First-principles data

Au$_2$Pd$_9$Pt (#123), neutral Au-site vacancy (VAu), 24 atoms/cell | HISS | electronic DOS in a window of about ±0.4 eV centered on the Fermi energy 0.930 states/eV per atom
Mo$_7$W$_5$ (#10), neutral W-site vacancy (VW) (site 3 of 4), 24 atoms/cell | r2SCAN+D3(BJ)-ATM | electronic DOS in a window of about ±0.4 eV centered on the Fermi energy 0.528 states/eV per atom
Al$_3$NiPtRh (#99), substitutional Pb on the Al site (PbAl) (next to 5 Al, 4 Ni and 4 Pt), 1/12 substitution | HSE | electronic DOS in a window of about ±0.4 eV centered on the Fermi energy 0.249 states/eV per atom
Pt$_2$Ta$_2$HfS$_{10}$ (#2), neutral Pt self-interstitial (Pt$_\text{i}$), 30 atoms/cell | HSE06+D3(BJ) | electronic DOS in a window of about ±0.4 eV centered on the Fermi energy 0.239 states/eV per atom
ZnCoZr (#157), substitutional Ru on the Co site (RuCo) (9-fold site), 1/9 substitution | r²SCAN | electronic DOS in a window of about ±0.4 eV centered on the Fermi energy 0.819 states/eV per atom
Cu$_6$PdPt$_5$ (#10), substitutional Ag on the Pt site (AgPt) (next to 8 Cu and 4 Pt), 1/10 substitution | GAM | electronic DOS in a window of about ±0.4 eV centered on the Fermi energy 0.776 states/eV per atom
MoNbSe$_4$ (#51) | optB88-vdW | electronic DOS in a window of about ±0.4 eV centered on the Fermi energy 0.627 states/eV per atom
AlFeGe (#131), substitutional Cu on the Fe site (CuFe), 1/8 substitution | SOGGA | electronic DOS in a window of about ±0.4 eV centered on the Fermi energy 0.600 states/eV per atom
MoW$_2$Ta$_3$ (#156) | MS-B86bl | electronic DOS in a window of about ±0.4 eV centered on the Fermi energy 0.725 states/eV per atom
zeta-Sn$_3$Cu$_{10}$ (#176), substitutional Ge on the Sn site (GeSn), 1/6 substitution | HSE | electronic DOS in a window of about ±0.4 eV centered on the Fermi energy 0.177 states/eV per atom
SrLaIr (P21/m) | GGA-PBEsol | electronic DOS in a window of about ±0.4 eV centered on the Fermi energy 0.554 states/eV per atom
delta-Pd2Al3 (P-3m1), Pb substituting for Pd, 3.57% Pb | HSE | electronic DOS in a window of about ±0.4 eV centered on the Fermi energy 0.180 states/eV per atom
Zn$_6$Ca$_2$Si$_3$ (#157), neutral Ca-site vacancy (VCa), 33 atoms/cell | HSE | electronic DOS in a window of about ±0.4 eV centered on the Fermi energy 0.190 states/eV per atom
Sn$_{16}$Ga$_2$Ag$_9$ (#8), far configuration | AM05 | electronic DOS in a window of about ±0.4 eV centered on the Fermi energy 0.393 states/eV per atom
Bi$_2$Rh$_7$NiMg$_{10}$ (#139), close dopant pair | r2SCAN+SOC | electronic DOS in a window of about ±0.4 eV centered on the Fermi energy 0.451 states/eV per atom
Cu$_3$Au$_5$ (#65), substitutional Cd on the Au site (CdAu) (site 1 of 3), 1/20 substitution | vdW-DF3-opt2 | electronic DOS in a window of about ±0.4 eV centered on the Fermi energy 0.291 states/eV per atom